Simulation summary

Cd4HgS4Te (space group Imm2) | r²SCAN (remark: doubtful) | hole mass (harmonic mean over directions) 0.278 m_e
K3In2Cl5 (space group I4/mmm) | TPSS | hole mass (harmonic mean over directions) 0.506 m_e
In2GaAl2P5 (space group I-4m2) | GGA-PBEsol | hole mass (harmonic mean over directions) 0.243 m_e | shear modulus (Hill average) 40.48 GPa | Young's modulus (Hill average) 103.5 GPa | elastic constant C11 140.4 GPa | elastic constant C12 33.95 GPa
ScSbS2 (space group P1) | rev-vdW-DF2 | hole mass (harmonic mean over directions) 0.327 m_e
Cs5Rb3Te4 (space group Pm) | r²SCAN | hole mass (harmonic mean over directions) 1.442 m_e | highest zone-centre vibration of the computed cell 92.80 cm⁻¹ | energy of mixing from Cs2Te and Rb2Te in the Pnma structure -0.275 meV/atom
Bi3SbIn4O12 (space group Pm) | GGA-PBEsol (remark: doubtful) | hole mass (harmonic mean over directions) 2.801 m_e
Na2PbGeTeSe3 (space group Cm) | GGA-PBEsol | hole mass (harmonic mean over directions) 0.625 m_e | shear modulus (Hill average) 6.49 GPa | Young's modulus (Hill average) 18.05 GPa | highest zone-centre vibration of the computed cell 265.9 cm⁻¹ | energy of mixing from Na2PbGeSe4 and Na2PbGeTe4 in the Cm structure 1.471 meV/atom | Poisson's ratio (Hill average) 0.391
B3As2N (space group Cmc21) | r²SCAN | hole mass (harmonic mean over directions) 0.432 m_e | highest zone-centre vibration of the computed cell 910.2 cm⁻¹ | energy of mixing from BN and BAs in the P63mc structure 364.6 meV/atom
Zn2Si2P3Sb (space group C2) | GGA-PBEsol | hole mass (harmonic mean over directions) 0.211 m_e | shear modulus (Hill average) 47.53 GPa | Young's modulus (Hill average) 119.2 GPa | Poisson's ratio (Hill average) 0.254 | longitudinal speed of sound in a polycrystal 5.955 km/s
Be4S3O (space group Amm2) | HLE16 | hole mass (harmonic mean over directions) 0.651 m_e
LiCa2NTe (space group P4/mmm) | r²SCAN | hole mass (harmonic mean over directions) 0.407 m_e
Ga3AlBN5 (space group R3m) | r²SCAN | hole mass (harmonic mean over directions) 0.581 m_e
Al5NP4 (space group R3m) | MVS | hole mass (harmonic mean over directions) 0.446 m_e
GaAl4Sb3As2 (space group R3m) | MVS | hole mass (harmonic mean over directions) 0.291 m_e
Pb4Mg2S3Se3 (space group C2/m) | r²SCAN (remark: doubtful) | hole mass (harmonic mean over directions) 0.257 m_e
Ag3Co3SeS5 (space group Cm) | r2SCAN+rVV10 | hole mass (harmonic mean over directions) 1.103 m_e
RbKS (space group P4/nmm) | GGA-PBEsol | hole mass (harmonic mean over directions) 1.718 m_e | shear modulus (Hill average) 8.19 GPa | Young's modulus (Hill average) 21.39 GPa | elastic constant C11 31.52 GPa | elastic constant C12 5.33 GPa
Si3GeN4 (space group Pm) | r²SCAN | hole mass (harmonic mean over directions) 0.420 m_e | highest zone-centre vibration of the computed cell 989.6 cm⁻¹ | energy of mixing from SiN and GeN in the Pnnm structure 4.048 meV/atom
MgZn5O6 (space group P31m) | GGA-PBEsol | hole mass (harmonic mean over directions) 0.589 m_e | shear modulus (Hill average) 40.61 GPa | Young's modulus (Hill average) 111.2 GPa | highest zone-centre vibration of the computed cell 538.4 cm⁻¹ | energy of mixing from ZnO and MgO in the P63mc structure -4.112 meV/atom | Poisson's ratio (Hill average) 0.368
BeCd3S2Te2 (space group Fmm2) | r²SCAN | hole mass (harmonic mean over directions) 0.438 m_e
CsRbV2N4 (space group F-43m) | r²SCAN (remark: doubtful) | hole mass (harmonic mean over directions) 0.288 m_e
half-Heusler ZrRhBi | mBJ | hole mass (harmonic mean over directions) 0.360 m_e
LiMgN3O6 (space group R3m) | TASK (remark: doubtful) | hole mass (harmonic mean over directions) 2.765 m_e
NaScCu2Cl6 (space group R-3) | DFT-LDA (remark: doubtful) | hole mass (harmonic mean over directions) 2.964 m_e